First-principles data

We ran LDA on Rb₂GeBr₃Cl₂I [Cm, monoclinic] (Cm ordering, 50% unlike pairs) (remark: doubtful: it includes the strain energy of another functional's geometry) and found that its relative energy vs. the Cm ordering with 60% heteroatomic pairs is 2.127 meV/atom.